First-principles data

r²SCAN+rVV10 predicts that Ac₄GeTe₃ (Cmmm) has a specific surface energy of the easiest face in its most favourable termination of 0.51 J m⁻² and a work function ϕ of the energetically favoured termination of the easiest-to-form crystal face of 2.58 eV.
r²SCAN gives Al₃FeY₂ (R3̄m) a specific surface energy of the easiest face in its most favourable termination of 1.08 J m⁻² and a work function ϕ of the energetically favoured termination of the easiest-to-form crystal face of 3.14 eV.
r²SCAN+rVV10 gives antiperovskite InY₃C a specific surface energy of the easiest face in its most favourable termination of 1.15 J m⁻² and a work function ϕ of the energetically favoured termination of the easiest-to-form crystal face of 3.15 eV.
r²SCAN predicts that Al₂Mn₃Ge (Cmmm) has a specific surface energy of the easiest face in its most favourable termination of 0.79 J m⁻² and a work function ϕ of the energetically favoured termination of the easiest-to-form crystal face of 4.18 eV.
r²SCAN predicts that AlCuTa (Amm2) has a specific surface energy of the easiest face in its most favourable termination of 1.72 J m⁻² and a work function ϕ of the energetically favoured termination of the easiest-to-form crystal face of 4.15 eV.
r²SCAN predicts that LaMgPdSi2 (I-4m2) has a specific surface energy of the easiest face in its most favourable termination of 1.14 J m⁻².
r²SCAN gives In₂AuPd (Fm3̄m) a specific surface energy of the easiest face in its most favourable termination of 0.56 J m⁻² and a work function ϕ of the energetically favoured termination of the easiest-to-form crystal face of 4.41 eV.
r²SCAN predicts that Co₅Fe₃ (Cmmm) has a specific surface energy of the easiest face in its most favourable termination of 2.35 J m⁻² and a work function ϕ of the energetically favoured termination of the easiest-to-form crystal face of 4.75 eV.
r²SCAN predicts that ZrHfAs (Pnnm) has a specific surface energy of the easiest face in its most favourable termination of 1.42 J m⁻² and a work function ϕ of the energetically favoured termination of the easiest-to-form crystal face of 3.97 eV.
r²SCAN+rVV10 gives Nb₅S₂ (I4/mmm) a specific surface energy of the easiest face in its most favourable termination of 0.36 J m⁻² and a work function ϕ of the energetically favoured termination of the easiest-to-form crystal face of 4.22 eV.
r²SCAN gives Rh₅Mg₂U (I4/mmm) a specific surface energy of the easiest face in its most favourable termination of 1.29 J m⁻² and a work function ϕ of the energetically favoured termination of the easiest-to-form crystal face of 3.13 eV.
r²SCAN gives Y2Ni3Rh (R-3m) a specific surface energy of the easiest face in its most favourable termination of 1.48 J m⁻².